[r²SCAN+rVV10] InBP2 [R3m], (11-20) surface, 7.3 Å film: calculated band gap = 0.79 eV
[PBEsol] dipalladium silicide [P-62m, no. 189], Al dopant on a Si site (site 2 of 2), 11.1% Al substitution: lattice constant a = 6.489 angstrom, cell length c = 3.444 angstrom, average distance from the impurity site to the 9 nearest atoms = 2.506 angstrom, volume change per atom = 0.503 %
[PBE] ordered WGe0.8Si1.2 [P1, no. 1], Sb dopant on a Ge site (site 4 of 4), site fraction 1/8: average DOS within approximately ±0.4 eV of the Fermi level = 0.200 states/eV per atom
[PBEsol] SiO2 [P6322], neutral Li interstitial, 36-atom cell (remark: doubtful): total spin magnetic moment of the cell = 0.272 μ_B, largest single-site spin moment (m_max) = 0.016 μ_B
[MACE-MPA-0 (machine-learned potential)] Tl6TaNbSe8 [P-43m, no. 215]: shear sound speed (polycrystalline) = 1.006 km s⁻¹, Debye temperature from elastic constants = 107.1 K
[r2SCAN] NbSSe [Pm, no. 6], Bi dopant on a Nb site (next to 2 S and 4 Se), 8.33% Bi substitution: average DOS within approximately ±0.4 eV of the Fermi level = 0.473 states/eV per atom
[RPBE] AlIn2GaN2As2 [P2, no. 3] (remark: doubtful): average DOS within approximately ±0.4 eV of the Fermi level = 0.146 states/eV per atom
[PBEsol] HgPb2Sn [Cm]: atomic volume = 27.5 A^3/atom
[rSCAN] BaSr3Al2Nb2O12 [I4mm, no. 107] (remark: doubtful: it includes the strain energy of another functional's geometry): E_f = -3.28 eV/atom
[PBEsol] Cs2NiF6 [Fm-3m], (110) surface, 12.5 Å film: conduction band minimum below the vacuum level = 5.99 eV
[PBEsol] sodium indate [R-3m, no. 166], neutral Na-site vacancy, 28-site supercell, all Δμ = 0 relative to the elemental phases: defect formation energy = 4.17 eV
[LDA] LiAg2 [P2/m, no. 10], (001) facet, 13.5 Å thin film: surface energy = 0.95 J/m^2